DFT results

## LaOs2Si2(100) surface [I4/mmm, #139], 8.4 Å slab
r2SCAN results
electron work function: 4.25 eV

## Fe2Co, (010) film, about 8 Å thick ({110} on the underlying cubic axes), with Al for the outermost Fe
PBE results
electron work function: 4.48 eV

## titanium monosilicide(100) surface [Cmmm, #65], 7.3 Å slab
PBE results
electron work function: 3.88 eV

## La3Y, slab model of the (0001) surface, approximately 9 Å thick, with Ca on the outermost La sites
PBE results
electron work function: 2.98 eV